DFT results

InGaZnO₄ (IGZO) (P2/m, monoclinic), native oxygen interstitial next to interstitial hydrogen, Ga and Zn ordered in rows, charge +1, C1 symmetry, atom: the defect's H, with 1 O as neighbours by r2SCAN -> d(H···O) to the closest acceptor that O–H points towards 1.74 Å, donor–acceptor distance d(O···O) for the closest acceptor faced by O–H 2.58 Å, ∠O–H···O (nearest acceptor faced by O–H) 140 degrees
alpha-quartz silicon dioxide (P3₂21, trigonal), interstitial hydrogen next to oxygen-site nitrogen, charge +1, C1 symmetry, atom: the defect's H, with 1 N as neighbours by r2SCAN -> length of the H...O contact with the closest acceptor toward which N-H is directed 2.33 Å, N···O separation in the N–H···O contact with the nearest acceptor that the bond faces 3.26 Å, N-H···O angle to the nearest acceptor that the N-H bond points toward 150 degrees
anatase (titania), interstitial hydrogen next to oxygen-site nitrogen, charge 0, Cs symmetry by r2SCAN -> H...O separation between the hydrogen of the defect and the closest acceptor it points towards 2.193 Å, d(N–H) at the defect 1.026 Å, net integrated spin magnetization 0 μ_B
baddeleyite-type hafnium dioxide, interstitial hydrogen next to oxygen-site nitrogen, charge 0, at a 3-fold site of O, C1 symmetry by HSE06 at r2SCAN's lattice -> H...O separation between the hydrogen of the defect and the closest acceptor it points towards 2.127 Å, d(N–H) at the defect 1.023 Å
sinoite (disilicon dinitride oxide), interstitial hydrogen next to silicon-site phosphorus, charge -2, C1 symmetry, atom: the defect's H, with 1 N as neighbours by r2SCAN (remark: may depend on the cell's size and k-points) -> length of the H...O contact with the closest acceptor toward which N-H is directed 1.65 Å, N···O separation in the N–H···O contact with the nearest acceptor that the bond faces 2.72 Å, N-H···O angle to the nearest acceptor that the N-H bond points toward 173 degrees
β-Ga2O3 (C2/m), vacancy of Ga next to interstitial H, charge -2, at a 4-fold site of Ga, 4-fold site of Ga and a 4-fold site of Ga, C1 symmetry, atom: the defect's H, with 1 O as neighbours by r2SCAN -> d(H···O) to the closest acceptor that O–H points towards 2.09 Å, donor–acceptor distance d(O···O) for the closest acceptor faced by O–H 2.92 Å, ∠O–H···O (nearest acceptor faced by O–H) 143 degrees
α-Al2O3 (R-3c), interstitial H next to interstitial H, charge +2, C1 symmetry, atom: one of the defect's two H, with 1 O as neighbours by r2SCAN -> d(H···O) to the closest acceptor that O–H points towards 1.7 Å, donor–acceptor distance d(O···O) for the closest acceptor faced by O–H 2.69 Å, ∠O–H···O (nearest acceptor faced by O–H) 174 degrees